KLiS₂Zn (space group I-4m2, No. 119) / r²SCAN / STH level depth 0.64 eV / self-trapping energy of the hole polaron 0.085 eV
Al₂GeN₄Zn (space group I-42m, No. 121) / r²SCAN / STH level depth 0.47 eV / self-trapping energy of the hole polaron 0.07 eV
elpasolite Br₆Cs₂NaSc / r²SCAN+rVV10 / STH level depth 1.96 eV / self-trapping energy of the hole polaron 0.586 eV
Ba₃F₁₂Y₂ (space group P4/mbm, No. 127) / r²SCAN / STH level depth 4.69 eV / self-trapping energy of the hole polaron 1.872 eV
Ag₂WO₄ (disilver tungstate) (space group P-1, No. 2) / r²SCAN / STH level depth 0.61 eV / self-trapping energy of the hole polaron 0.229 eV
HgS₃Sr₂ (space group Fdd2, No. 43) / r²SCAN / STH level depth 0.96 eV / self-trapping energy of the hole polaron 0.35 eV
xenotime yttrium(III) phosphate / r²SCAN / STH level depth 1.70 eV / self-trapping energy of the hole polaron 0.526 eV
AgSbTeO2F6 (space group P21/c) / r²SCAN / STH level depth 1.98 eV / self-trapping energy of the hole polaron 1.01 eV / hole polaron hopping barrier 0.162 eV
Ga2TiO5 (space group Cmcm) / r²SCAN / STH level depth 1.85 eV / self-trapping energy of the hole polaron 0.614 eV
GeNa₂O₅Zr (space group P2₁/c, No. 14) / r²SCAN / STH level depth 2.35 eV / self-trapping energy of the hole polaron 0.909 eV
InNb₃O₉ (space group P2₁, No. 4) / r²SCAN / STH level depth 1.85 eV / self-trapping energy of the hole polaron 0.692 eV
As₄Nb₂O₁₅ (space group P2₁, No. 4) / r²SCAN / STH level depth 2.65 eV / self-trapping energy of the hole polaron 1.076 eV
columbite titanium(IV) oxide / r²SCAN / STH level depth 1.20 eV / self-trapping energy of the hole polaron 0.31 eV / O-centered hole polaron level depth 1.20 eV
Ge3N4 (space group P31c) / r²SCAN+rVV10 / STH level depth 0.89 eV / self-trapping energy of the hole polaron 0.27 eV
SiC6P2H18Cl4 (space group P21/c) / r²SCAN+rVV10 / STH level depth 3.03 eV / self-trapping energy of the hole polaron 0.858 eV
Ca₂O₈Sn₃ (space group C2/m, No. 12) / r²SCAN / STH level depth 1.97 eV / self-trapping energy of the hole polaron 0.842 eV
Te5O4F22 (space group I41/a) / r²SCAN+rVV10 / STH level depth 2.92 eV / self-trapping energy of the hole polaron 1.33 eV
Lu2O2(O2) (space group C2/m) / r²SCAN / STH level depth 1.74 eV / self-trapping energy of the hole polaron 0.62 eV
GeSiO4 (space group I-4) / r²SCAN / STH level depth 2.39 eV / self-trapping energy of the hole polaron 1.01 eV
spinel zinc gallium oxide / r²SCAN+rVV10 / STH level depth 0.72 eV / self-trapping energy of the hole polaron 0.21 eV
BaSeO₃ (barium selenite) (space group P2₁/m, No. 11) / r²SCAN / STH level depth 1.68 eV / self-trapping energy of the hole polaron 0.61 eV / O-centered hole polaron level depth 0.00 eV
Br₈CdK₆ (space group Fm-3m, No. 225) / r²SCAN+rVV10 / STH level depth 2.38 eV / self-trapping energy of the hole polaron 0.87 eV / hole polaron hopping barrier 0.16 eV
LiAlO₂ (lithium aluminium oxide) (space group I4₁/amd, No. 141) / r²SCAN / STH level depth 1.91 eV / self-trapping energy of the hole polaron 0.609 eV
F₂KLi (space group P4/nmm, No. 129) / r²SCAN+rVV10 / STH level depth 4.57 eV / self-trapping energy of the hole polaron 1.76 eV / hole polaron hopping barrier 0.182 eV